[r²SCAN] Hf₂PtSi₂ in #71: lowest zone-center optical phonon frequency (negative if imaginary) = 106.8 cm⁻¹
[r²SCAN+D3(BJ)] TiPt2Se5Te in Cm, at 6 GPa: distance from tellurium to the furthest atom in its first coordination sphere = 2.831 Å, ΔV/V = -11.10 %